Calculations on monoclinic BeRbS4U in P2_1/m, no. 11 with r²SCAN yield a conduction-band density-of-states effective mass of 5.1 m₀, a CB effective density of states at 300 K of 2.9e+20 cm^-3, a gap to the next-higher conduction band in the same spin channel of 0.26 eV, an effective mass (holes) of 0.46 m₀, a density-of-states mass md* for holes of 0.92 m₀ and a Nv at 300 K of 2.2e+19 cm^-3.
Calculations on monoclinic BiCl in C2/m, no. 12 with r²SCAN+rVV10 yield a conduction-band density-of-states effective mass of 0.51 m₀, a CB effective density of states at 300 K of 9.1e+18 cm^-3, a splitting between the lowest and second-lowest conduction bands of 0.25 eV, an effective mass (holes) of 0.44 m₀, a density-of-states mass md* for holes of 0.53 m₀ and a Nv at 300 K of 9.8e+18 cm^-3.
Calculations on monoclinic Rb2S3Tl2 in C2/m, no. 12 with r²SCAN+rVV10 yield a conduction-band density-of-states effective mass of 1.0 m₀, a CB effective density of states at 300 K of 2.6e+19 cm^-3, a splitting between the lowest and second-lowest conduction bands of 1.22 eV, an effective mass (holes) of 1.2 m₀, a density-of-states mass md* for holes of 3.7 m₀ and a Nv at 300 K of 1.8e+20 cm^-3.
Calculations on monoclinic O4TiW in P2/m, no. 10 with r²SCAN+U yield a conduction-band density-of-states effective mass of 3.3 m₀, a CB effective density of states at 300 K of 1.5e+20 cm^-3, a gap to the next-higher conduction band in the same spin channel of 0.00 eV, an effective mass (holes) of 1.9 m₀, a density-of-states mass md* for holes of 1.7 m₀ and a Nv at 300 K of 5.8e+19 cm^-3.
With r²SCAN+rVV10, we obtain for triclinic AuBiS2 in P1, no. 1 a conduction-band density-of-states effective mass of 0.82 m₀, a CB effective density of states at 300 K of 1.9e+19 cm^-3, a splitting between the lowest and second-lowest conduction bands of 0.39 eV, an effective mass (holes) of 0.79 m₀, a density-of-states mass md* for holes of 1.9 m₀ and a Nv at 300 K of 6.6e+19 cm^-3.
Calculations on monoclinic HoRb2SmTe4 in P2/m, no. 10 with r²SCAN+rVV10 yield a conduction-band density-of-states effective mass of 1.1 m₀, a CB effective density of states at 300 K of 2.7e+19 cm^-3, a splitting between the lowest and second-lowest conduction bands of 0.02 eV, an effective mass (holes) of 0.52 m₀, a density-of-states mass md* for holes of 1.0 m₀ and a Nv at 300 K of 2.7e+19 cm^-3.
Calculations on CsBeUS4 in P21/m with r²SCAN+rVV10 yield a conduction-band density-of-states effective mass of 5.0 m₀, a CB effective density of states at 300 K of 2.8e+20 cm^-3, a gap to the next-higher conduction band in the same spin channel of 0.27 eV, an effective mass (holes) of 0.61 m₀, a density-of-states mass md* for holes of 1.4 m₀ and a Nv at 300 K of 4e+19 cm^-3.
Calculations on Li6Cr2O7 in P-1 with r²SCAN+U yield a conduction-band density-of-states effective mass of 15 m₀, a CB effective density of states at 300 K of 1.5e+21 cm^-3, a gap to the next-higher conduction band in the same spin channel of 0.02 eV, an effective mass (holes) of 10 m₀, a density-of-states mass md* for holes of 11 m₀ and a Nv at 300 K of 9e+20 cm^-3.
Calculations on monoclinic C11H12O7S in P2_1/m, no. 11 with r²SCAN+rVV10 yield a conduction-band density-of-states effective mass of 2.9 m₀, a CB effective density of states at 300 K of 1.2e+20 cm^-3, a splitting between the lowest and second-lowest conduction bands of 0.37 eV, an effective mass (holes) of 41 m₀, a density-of-states mass md* for holes of 21 m₀ and a Nv at 300 K of 2.4e+21 cm^-3.
Calculations on monoclinic Ag2S6Sb2U in C2/m, no. 12 with r²SCAN yield a conduction-band density-of-states effective mass of 9.5 m₀, a CB effective density of states at 300 K of 7.4e+20 cm^-3, a gap to the next-higher conduction band in the same spin channel of 0.03 eV, an effective mass (holes) of 1.7 m₀, a density-of-states mass md* for holes of 1.9 m₀ and a Nv at 300 K of 6.3e+19 cm^-3.
Calculations on K2ScHCl6 in C2/m with r²SCAN+rVV10 yield a conduction-band density-of-states effective mass of 20 m₀, a CB effective density of states at 300 K of 2.2e+21 cm^-3, a splitting between the lowest and second-lowest conduction bands of 0.00 eV, an effective mass (holes) of 1.4 m₀, a density-of-states mass md* for holes of 3.7 m₀ and a Nv at 300 K of 1.8e+20 cm^-3.
With r²SCAN+rVV10, we obtain for cubic CdSc2Se4 in Fd-3m, no. 227 a conduction-band density-of-states effective mass of 0.24 m₀, a CB effective density of states at 300 K of 3e+18 cm^-3, a splitting between the lowest and second-lowest conduction bands of 0.73 eV, an effective mass (holes) of 0.71 m₀, a density-of-states mass md* for holes of 1.8 m₀ and a Nv at 300 K of 6e+19 cm^-3.